First-principles data

Cu4Al3(11-20) surface in R3m, 6.8-Å-thick slab / HISS / density of states within about 0.2 eV of the Fermi level 0.217 states/eV per atom
TiTaNb2C3 in R3m / rMS-RPBEl / density of states within about 0.2 eV of the Fermi level 0.498 states/eV per atom
LaIrIn2(001) surface in Cmcm, 8.1-Å-thick slab / r2SCAN+SOC / density of states within about 0.2 eV of the Fermi level 0.690 states/eV per atom
LaNi3Zn2, (110) film, about 12 Å thick (on the ordered crystal's own axes) / HSE12 / density of states within about 0.2 eV of the Fermi level 0.383 states/eV per atom
BaZnSn(11-20) surface in P6_3/mmc, 7.0-Å-thick slab / GAM / density of states within about 0.2 eV of the Fermi level 0.691 states/eV per atom
SrPdAl3, (100) film, about 13 Å thick, with Mg for the outermost Al / HSE06 hybrid DFT / density of states within about 0.2 eV of the Fermi level 0.380 states/eV per atom
YbPd2Si in Pnma, (010) surface, 10.3 Å film / GGA-PBEsol / density of states within about 0.2 eV of the Fermi level 2.773 states/eV per atom
RhCu5 in P4/mmm, (110) surface, 7.3 Å film / r2SCAN+rVV10 (remark: doubtful) / density of states within about 0.2 eV of the Fermi level 0.794 states/eV per atom
Zr2Ge(100) surface in I4/mmm, 7.8-Å-thick slab / r2SCAN+rVV10 / density of states within about 0.2 eV of the Fermi level 1.151 states/eV per atom
VPt4Pd2 in C2/m, (001) surface, 12.2 Å film / HSE06 hybrid DFT / density of states within about 0.2 eV of the Fermi level 0.834 states/eV per atom
RhPt2Ge4(010) surface in C2/m, 8.4-Å-thick slab / r2SCAN meta-GGA / density of states within about 0.2 eV of the Fermi level 0.435 states/eV per atom
Ta2WMn(100) surface in Pmma, 8.9-Å-thick slab / r2SCAN+rVV10 / density of states within about 0.2 eV of the Fermi level 0.753 states/eV per atom
CoSn2 in I4/mcm, (100) surface, 12.6 Å film / DFT-LDA / density of states within about 0.2 eV of the Fermi level 0.681 states/eV per atom
Zr4GeC2As, thin (11-20)-oriented layer, t ≈ 8 Å, outermost Zr atoms replaced with Sc / HSE06 hybrid DFT / density of states within about 0.2 eV of the Fermi level 0.291 states/eV per atom
Ti4SnN2O in P-6m2, (11-20) surface, 4.6 Å film / HSE06 hybrid DFT / density of states within about 0.2 eV of the Fermi level 0.270 states/eV per atom
MgCu3Zn2, thin (10-10)-oriented layer, around 11 Å in thickness / HSE06 hybrid DFT / density of states within about 0.2 eV of the Fermi level 0.292 states/eV per atom
HfNb2WN4(11-20) surface in P-6m2, 5.9-Å-thick slab / HSE06 hybrid DFT / density of states within about 0.2 eV of the Fermi level 0.380 states/eV per atom
Zr2MoCu(110) surface in P4/mmm, 7.1-Å-thick slab / GGA-PBEsol / density of states within about 0.2 eV of the Fermi level 1.090 states/eV per atom
hafnium(III) nitride(10-10) surface in P6_3/mmc, 5.4-Å-thick slab / GGA-PBEsol / density of states within about 0.2 eV of the Fermi level 0.494 states/eV per atom
ScZrSi(100) surface in P4/nmm, 8.0-Å-thick slab / WC / density of states within about 0.2 eV of the Fermi level 0.972 states/eV per atom
HfFeRhAl(110) surface in F-43m, 6.5-Å-thick slab / GGA-PBEsol / density of states within about 0.2 eV of the Fermi level 0.950 states/eV per atom / spin polarisation near the Fermi level -36.00 % / largest spin moment on one atom 1.639 μB
Pt3Ni4 in Immm / WC / density of states within about 0.2 eV of the Fermi level 1.494 states/eV per atom / spin polarisation near the Fermi level -61.10 % / largest spin moment on one atom 0.711 μB
ZrAuGa, thin (110)-oriented layer, t ≈ 13 Å, outermost Ga atoms replaced with Tl / r2SCAN meta-GGA / density of states within about 0.2 eV of the Fermi level 0.576 states/eV per atom
AgInSn in P2/m / optPBE-vdW (remark: doubtful) / density of states within about 0.2 eV of the Fermi level 0.432 states/eV per atom
BaNi2SnSb(100) surface in P4/nmm, 6.8-Å-thick slab / r2SCAN+rVV10 / density of states within about 0.2 eV of the Fermi level 0.809 states/eV per atom
RhNi3 in I4/mmm / PBEsol+SOC / density of states within about 0.2 eV of the Fermi level 1.459 states/eV per atom / largest spin moment on one atom 0.685 μB / largest orbital moment on one atom, in size 0.047 μB
Hf2ZrVN4 in R3m, (11-20) surface, 7.9 Å film / r2SCAN meta-GGA / density of states within about 0.2 eV of the Fermi level 0.508 states/eV per atom
Mg4Co in C2/c / HSE06 hybrid DFT / density of states within about 0.2 eV of the Fermi level 0.364 states/eV per atom / spin polarisation near the Fermi level -9.82 % / largest spin moment on one atom 1.653 μB
CoNi3Cu2, thin (0001)-oriented layer, t ≈ 12 Å, outermost Ni atoms replaced with Ru / HSE06 hybrid DFT (remark: doubtful: the run may have ended in a false, metastable or unconverged electronic or spin state) / density of states within about 0.2 eV of the Fermi level 0.348 states/eV per atom / spin polarisation near the Fermi level -35.55 % / largest spin moment on one atom 2.234 μB
TiNb3Ga2, thin (010)-oriented layer, ~13 Å thick, indexed on the ordered crystal's axes, outermost Ga replaced by Zn / HSE06 hybrid DFT / density of states within about 0.2 eV of the Fermi level 0.606 states/eV per atom
MgCrF6(11-20) surface in P312, 12.0-Å-thick slab / GGA-PBEsol / density of states within about 0.2 eV of the Fermi level 0.740 states/eV per atom / spin polarisation near the Fermi level 97.56 % / largest spin moment on one atom 1.808 μB
HfCuSiAs in P4/nmm, (100) surface, 7.2 Å film / HSE06 hybrid DFT / density of states within about 0.2 eV of the Fermi level 0.324 states/eV per atom